- Al(C2H5)I* dissociating to Al(C2H5)* + I* on Al/Cu-terminated η2-CuAl(001) (b < c < a): optB88-vdW//rev-vdW-DF2 (remark: the same calculation in rev-vdW-DF2 missed its lab check; the saddle has no imaginary mode on a rigid slab) activation energy from the adsorbed reactant 0.24 eV
- bare CoSi2(111), ending in a Si-Co-Si trilayer, ordered monolayer of the amine C10H6F17N (R-NH2 → RNH2*, R = 1H,1H,2H,2H-perfluorodecyl), 2.73 molecules/nm², 1 per cell: optB88-vdW on rev-vdW-DF2 geometries (remark: not checked against measurements) monolayer formation energy per molecule from the uncoated substrate and the vapor (negative values favorable) -1.98 eV
- isolated In atom adsorbed at the B-type ledge of Hf(0001) (triangular microfacet geometry): transition-state theory on RPBE with PBEsol's prefactor (remark: the same calculation in r2SCAN+rVV10 missed its lab check on barriers; the program warned about an electronic state) hopping rate per path along the step edge, at its foot, at 25 °C 2.9e+07 s⁻¹, hopping rate per path along the step edge, at its foot, at 100 °C 2.6e+08 s⁻¹, hopping rate per path along the step edge, at its foot, at 250 °C 3.1e+09 s⁻¹, hopping rate per path along the step edge, at its foot, at 400 °C 1.2e+10 s⁻¹
- amorphous In-Ga oxide (In:Ga = 2:1), O atom (bonded to 3 In at 2.10 to 2.19 Å), defect-free, quenched sample 4: HSE06 on r2SCAN geometries (remark: such values missed their lab check; a learned potential made the glass) ¹⁷O C_Q 4.96 MHz